Calculated properties

r2SCAN+rVV10 predicts that the reaction NH3 → NH2* + H* (dissociative adsorption) on bare HfO2(-111) in the monoclinic phase (1.31 nm² supercell) has a saddle-point distance R(H···O) of the bond formed in the reaction of 1.10 angstrom, a saddle-point distance R(N···Hf) of the bond formed in the reaction of 2.17 angstrom, a saddle-point distance R(H···N) of the bond broken in the reaction of 1.54 angstrom and a transition-state ν_imag (lower bound) of 218 1/cm. r2SCAN+rVV10 gives the reaction H2O → OH* + H* (dissociative adsorption) on W(110), with half a layer of O in threefold hollows (2×1) (1.13 nm² cell) a transition-state interatomic distance of the H–O bond broken in the reaction of 1.19 angstrom and a lower bound on the magnitude of the imaginary frequency at the transition state of 819 1/cm. r2SCAN+rVV10 predicts that the reaction H2O → OH* + H* (dissociative adsorption) on bare Au(111) (1.16 nm² cell) has a transition-state interatomic distance of the H–O bond broken in the reaction of 1.71 angstrom and a lower bound on the magnitude of the imaginary frequency at the transition state of 578 1/cm. r2SCAN+rVV10 predicts that the reaction N-H* + Si(OMe)4 → N-Si(OMe)3* + MeOH (first ligand exchange) on β-Si3N4(0001) (NH2: 6.0/nm², NH: 6.0/nm²) (1.50 nm² supercell) has a saddle-point distance R(H···O) of the bond formed in the reaction of 1.23 angstrom, a saddle-point distance R(Si···N) of the bond formed in the reaction of 1.81 angstrom, a saddle-point distance R(N···H) of the bond broken in the reaction of 1.25 angstrom, a saddle-point distance R(Si···O) of the bond broken in the reaction of 2.09 angstrom and a transition-state ν_imag (lower bound) of 952 1/cm.